DFT results

silicon carbide (P6$_{3}$mc), cleavage on the (01-12) plane, 4H polytype, a corrugated cut whose sides interlock by 0.10 Å, with C outermost on one side and Si on the other by r2SCAN (remark: not checked against measurements) → theoretical cohesive strength for rigid-block separation 70.8 GPa, separation δ at maximum traction 0.65 Å
gallium phosphide (F$\bar{4}$3m), cleavage on the (111) plane, cut between atomic planes 2.36 Å apart, with Ga outermost on one side and P on the other by PBEsol on rescaled r²SCAN geometries (remark: not checked against measurements) → critical stress σ$_{c}$ for rigid cleavage, estimated at the r²SCAN peak-stress opening 19.8 GPa